Experiment gives undoped Zn2SiO4 (willemite, R-3) a band gap of 5.4 eV. A Rh dopant on a Si site in zinc orthosilicate phase II (1 in 6) was studied in HSE06, where its theoretical widest band gap in the vicinity of the Fermi level equals 2.426 eV, its theoretical energy of the lowest unoccupied state relative to the highest occupied state equals 2.426 eV, its total magnetization of the cell equals 1 Bohr magnetons and its largest on-site spin moment equals 0.532 Bohr magnetons. Within HSE06, neutral antisite Sc on the Ag sublattice in Ag1 Sc1 Se2 (space group R3m) (28-atom cell) is found to have a theoretical widest band gap in the vicinity of the Fermi level of 1.785 eV and a theoretical energy of the lowest unoccupied state relative to the highest occupied state of 0.031 eV. Within r2SCAN+SOC, a Bi dopant on an As site (site 3 of 5) in As5 Ga4 In4 P3 (space group Pm) (1 in 10) is found to have a theoretical widest band gap in the vicinity of the Fermi level of 0.254 eV and a theoretical energy of the lowest unoccupied state relative to the highest occupied state of 0.254 eV. Within PBE0-1/3, the neutral Co vacancy in double perovskite Ca2CoWO6 (40-atom cell) (remark: doubtful: the run may have ended in a false, metastable or unconverged electronic or spin state) is found to have a theoretical widest band gap in the vicinity of the Fermi level of 1.816 eV, a theoretical energy of the lowest unoccupied state relative to the highest occupied state of 0.000 eV and a largest on-site spin moment of 3.247 Bohr magnetons. The neutral Mg vacancy (site 2 of 2) in Cd1 Mg2 O6 Te1 (space group R3) (40-atom cell) was studied in PBEsol, where its theoretical widest band gap in the vicinity of the Fermi level equals 1.980 eV and its theoretical energy of the lowest unoccupied state relative to the highest occupied state equals 0.000 eV. Within HSE06, neutral antisite Se on the S sublattice (site 2 of 2) in Cd8 S3 Se3 Te2 (space group Pm) (32-atom cell) is found to have a theoretical widest band gap in the vicinity of the Fermi level of 1.288 eV and a theoretical energy of the lowest unoccupied state relative to the highest occupied state of 1.288 eV. Cd2 Mg2 S1 Te3 (space group C2) was studied in evGW@r2SCAN, where its theoretical widest band gap in the vicinity of the Fermi level equals 2.705 eV and its theoretical energy of the lowest unoccupied state relative to the highest occupied state equals 2.705 eV. As measured, InN (F-43m) has a band gap of 0.61 eV (zincblende, direct). InN (space group F-43m) was studied in HSE06, where its theoretical widest band gap in the vicinity of the Fermi level equals 0.488 eV and its theoretical energy of the lowest unoccupied state relative to the highest occupied state equals 0.488 eV. An Au dopant on a Si site in SrSiO3 (strontium metasilicate) (space group Pm-3m) (1 in 8) was studied in HSE06, where its theoretical widest band gap in the vicinity of the Fermi level equals 2.874 eV, its theoretical energy of the lowest unoccupied state relative to the highest occupied state equals 0.875 eV, its total magnetization of the cell equals 1 Bohr magnetons and its largest on-site spin moment equals 0.471 Bohr magnetons. Al3 Ga1 Sb4 (space group Cc) was studied in HSE06, where its theoretical widest band gap in the vicinity of the Fermi level equals 1.629 eV and its theoretical energy of the lowest unoccupied state relative to the highest occupied state equals 1.629 eV. The neutral Ta vacancy in Au3 Se4 Ta1 (space group P-43m) (32-atom cell) was studied in r2SCAN, where its theoretical widest band gap in the vicinity of the Fermi level equals 1.085 eV and its theoretical energy of the lowest unoccupied state relative to the highest occupied state equals 0.000 eV. A neutral As-on-P antisite (site 1 of 3) in Al4GaP3As2 (space group Cm) (30-atom cell) was studied in AK13, where its theoretical widest band gap in the vicinity of the Fermi level equals 2.538 eV and its theoretical energy of the lowest unoccupied state relative to the highest occupied state equals 2.538 eV.